When Ti2Co2SiGe (#6) (Pm ordered phase, 42% dissimilar pairs) is calculated with HSE12s, the computed electronic band gap is 0.00 eV. We ran DFT (LDA) on Zr3TiO8 (#215) (under an applied pressure of 5 GPa) and found that its computed electronic band gap is 3.47 eV. When BaSrMgGa2Sb4 (#8) (cell parameters taken from BaSrMgGa2As4) is calculated with DFT-HSE06, the computed electronic band gap is 0.00 eV. We ran DFT-HSE06 on CaGeS2O8 (#166) and found that its computed electronic band gap is 4.88 eV. When Cs2UO4 (cesium uranate) (#139) (+0.75% biaxial strain parallel to (001)) is calculated with optB88-vdW, the computed electronic band gap is 1.77 eV. We ran revPBE0 on CsK5Sb2 (P3m1) and found that its computed electronic band gap is 1.50 eV. We ran DFT-HSE06 on B3 beryllium selenide (-1% biaxial strain parallel to (111)) and found that its computed electronic band gap is 3.41 eV. Experiment gives unstrained BeSe (F-43m) a band gap of 4.0 eV. We ran LDA (VWN) on Pu4As3P (#221) (+1.5% biaxial strain parallel to (001)) and found that its computed electronic band gap is 0.00 eV. When Cs2Li4MoO6 (#164) is calculated with DFT-HSE06, the computed electronic band gap is 3.82 eV. We ran DFT-PBEsol on La2Lu2SiGeO (#65) and found that its computed electronic band gap is 0.00 eV. We ran HSE06+D3 on C6H12Cl2HgN4S3 (#2) and found that its computed electronic band gap is 3.38 eV. When RbAlF4 (rubidium tetrafluoroaluminate) (#127) is calculated with HSE06@PBE, the computed electronic band gap is 9.47 eV.